DFT results

Calculations on InAlP2 (P-4m2) containing 1.4×10²¹ C atoms/cm³ in place of 12.5% of the In atoms (chemically ordered alloy, supercell of neutral dopants, lattice constants from undoped r2SCAN, m dopant site, SOC not included) with LAK on r2SCAN geometries (remark: not checked against measurements; another form is close in energy, and other methods may prefer it) yield a computed mean energy of the minority-spin C p level in the gap (above the valence band edge) of 1.58 eV, a computed bottom of the minority-spin C p level in the gap (above the valence band edge) of 1.36 eV, a computed top of the minority-spin C p level in the gap (above the valence band edge) of 1.68 eV, a filling of the minority-spin C p level in the gap of 0.0 % and a share on C of the minority-spin C p level in the gap of 36 %.